Crystal & Case & Functional & Remark & Shift of the centroid of the O K-edge absorption (relative to the same atom without the defect, mean over 25 sites) [eV] & Shift of the centroid of the O K-edge absorption (relative to the same atom without the defect, lowest of 25 sites) [eV] & Shift of the centroid of the O K-edge absorption (relative to the same atom without the defect, highest of 25 sites) [eV] & Scatter (1σ) of the shift of the centroid of the O K-edge absorption (over 25 sites) [eV] & Shift of the centroid of the O K-edge absorption (relative to the same atom without the defect, mean over the 5 sites where it's bonded to 1 Ga and 3 Zn) [eV] & Shift of the centroid of the O K-edge absorption (relative to the same atom without the defect, mean over the 3 sites where it's bonded to 2 In and 2 Zn) [eV] \\
\hline
In-Ga-Zn oxide (amorphous, 1:1:4 metal atomic ratio) & O atom (of those within 4 Å) whose 1s level changes most at an O vacancy (charge 0) & r2SCAN with half a core hole & such values missed their lab check; a learned potential made the glass; some sites may ionize in a larger cell; some sites include a lasting rearrangement of the glass & -0.13 & -0.64 & 0.45 & 0.21 & -0.08 & -0.03 \\